Simulation summary

Within r²SCAN+rVV10, benzaldehyde adsorbed on bare Ru(0001) (1.01 nm² cell) is found to have a shortest distance from the molecule's C to the surface's Ru of 2.13 Å, a shortest distance from the molecule's O to the surface's Ru of 2.17 Å, a maximum O-C bond strain in the molecule on adsorption of 12 % and a q_Bader of the adsorbed molecule of -0.91 e.